Simulation summary

We ran r²SCAN+rVV10 on LiCdBO3 in P-1, triclinic and found that its formation energy per atom is -2.17 eV atom⁻¹.

When RbY3Pt8 in R3m, rhombohedral is calculated with PBEsol, the magnetization M is 0.00 Bohr magnetons per atom.

When NiZnSb in F-43m is calculated with PBEsol, the calculated Eg is 0.00 eV.

When HfFeSi in Pnma, orthorhombic is calculated with r2SCAN, the maximum local magnetic moment is 2.25 μ_B, the μ_0M_s is 0.52 T and the absolute value of the spin polarization at EF is 70 %.